DFT results

1. cubic AlPuO<sub>3</sub> [Pm-3m, #221]: DFT-r2SCAN formation enthalpy -3.41 eV per atom
2. monoclinic Na<sub>2</sub>Po<sub>5</sub> [C2/m, #12]: r2SCAN+rVV10 formation enthalpy -0.35 eV per atom
3. orthorhombic Sc<sub>6</sub>Ir<sub>5</sub>Ag [Immm, #71]: DFT-r2SCAN formation enthalpy -0.98 eV per atom
4. orthorhombic NbAl [Cmmm, #65]: DFT-r2SCAN formation enthalpy -0.35 eV per atom
5. monoclinic Y<sub>2</sub>Au<sub>2</sub>Ga<sub>3</sub> [C2/m, #12]: DFT-r2SCAN formation enthalpy -0.74 eV per atom
6. orthorhombic Zr<sub>4</sub>Co<sub>3</sub>Ru [Pmmm, #47]: DFT-r2SCAN formation enthalpy -0.41 eV per atom
7. tetragonal La<sub>2</sub>Rh<sub>2</sub>Sb [P4/mbm, #127]: DFT-r2SCAN formation enthalpy -0.92 eV per atom
8. rhombohedral CrCl<sub>3</sub>·6H<sub>2</sub>O [R-3c, #167]: r2SCAN+U+rVV10 formation enthalpy -1.18 eV per atom [measured: formation enthalpy = -2420 kJ/mol for CrCl3(H2O)6, or -1.14 eV/atom ([Cr(H2O)6]Cl3 isomer, 298 K)]